First-principles data

La₃Rh₂In₃ (space group #157), neutral In on the Rh site, simulation box of 24 atoms; DFT-r2SCAN; density of states N(E) averaged over approximately EF ± 0.4 eV 0.661 states/eV per atom
RuCoNi₂Si₈ (space group #69); DFT-r2SCAN; lattice parameter a 7.662 Å; lattice parameter b 7.675 Å; lattice parameter c 10.84 Å
FeB (space group #63), (100) surface, film thickness 5.7 Å; PET-OMat-S (machine-learned potential); γ_surf 3.1 J m⁻²
Y₆SiTe₃S₂ (space group #12), neutral Si on the Te site (site 2 of 2), 36-atom cell, μi = μi(pure element); rev-vdW-DF2 (remark: doubtful: it includes the strain energy of another functional's geometry); formation energy 1.4 eV
BaIrNiZn (space group R3m); DFT-PBEsol; min. optical phonon freq. at Γ (imag. as negative) 51.07 cm-1
KScTl2I6 (space group R3); DFT-r2SCAN; lattice parameter a 8.522 Å; lattice parameter c 21.42 Å
Zn4S2SeTe (space group P3m1), neutral S vacancy (site 1 of 4), 48-atom cell; DD-PBE0; calculated largest gap near EF 1.201 eV; calculated electronic gap between occupied and empty levels 1.201 eV
Zr₂N₂Se (space group #194), (101̄1) surface, film thickness 9.2 Å; DFT-HSE06; electron affinity χ 4.3 eV
TaNb₂CrN₂ (space group #129), (100) surface, film thickness 9.2 Å; DFT-r2SCAN; work function 3.7 eV
La₂Sc (space group #155), Ca replacing La (next to 6 La and 6 Sc), 1/16 substitution; rev-vdW-DF2 (remark: doubtful: it includes the strain energy of another functional's geometry); substitution energy 0.3 eV
Y3Sc4N7 (space group R-3m), Ti substituting for Y (site 1 of 2), 1 in 9; r2SCAN+D3(BJ); substitution energy 0.1 eV
WFePt₂ (space group #139), (100) surface, film thickness 3.8 Å; MACE-MPA-0 (machine-learned potential); γ_surf 2.3 J m⁻²
V₆RhSi (space group #200), Ga replacing Si, 1/4 substitution; DFT-PBEsol; density of states N(E) averaged over approximately EF ± 0.4 eV 1.116 states/eV per atom
DyTi2In3Ga (space group Fmm2); PET-OMat-S (machine-learned potential); formation energy -0.3 eV atom⁻¹
corundum-type V₂O₃ (space group #167); DFT-HSE06; maximum atom-resolved spin moment 1.897 μB [experimental value: ordered moment 1.2 μB (for V)]
Sc₂In₃ (space group #83), (100) surface, film thickness 10.6 Å; DFT (LDA); work function 4.0 eV
Sc₄Ru₃Ga (space group #166); DFT-PBEsol; density of states N(E) averaged over approximately EF ± 0.4 eV 0.478 states/eV per atom
Ti₆ZnAs₂ (space group #189); MACE-MPA-0 (machine-learned potential) (remark: without LO-TO splitting); highest optical phonon frequency at Γ 278 cm-1
scheelite-type ScVO₄ (space group #88), neutral vacant vanadium site, simulation box of 24 atoms; DFT-r2SCAN; average outward movement of the atoms coordinating the defect site 0.195 Å; maximum atomic displacement in the host lattice 0.204 Å
K₂CuO₂, (110)-oriented slab, film thickness ~11 Å, plane indexed on the ordered lattice; DFT (LDA) (remark: doubtful: the run may have ended in a false, metastable or unconverged electronic or spin state); work function 4.0 eV
TiWPt₂Al₄ (space group #25), neutral vacant Al site (site 2 of 4), simulation box of 32 atoms; DFT-PBEsol; density of states N(E) averaged over approximately EF ± 0.4 eV 0.607 states/eV per atom
ZnCN2 (space group R-3m), (11-20) surface, 9.7 Å film; DFT-r2SCAN; electron affinity χ 3.3 eV
MoCuAl₂ (space group #65), neutral vacant Mo site, 32-atom cell, μi = μi(pure element); DFT-HSE06 (remark: doubtful: it includes the strain energy of another functional's geometry); formation energy 1.3 eV
TaPd (space group P4/nmm), W substituting for Ta, 1 in 16; DFT-PBEsol; substitution energy 1.1 eV